{"formula": "Ir(111) (clean)", "case": "band of the antisymmetric C-H stretch of CH3 bonded to C (4 modes per cell) at the reacting site before the step ZnEt* → Zn* + Et* (earlier: ZnEt2 dissociates at its bond to Et), lateral cell size 1.0 nm²", "xc": "r²SCAN+rVV10", "remark": "noisy force constants", "Cartesian harmonic force constant k coupling the two atoms along their bond [eV/Å²]": 28.6}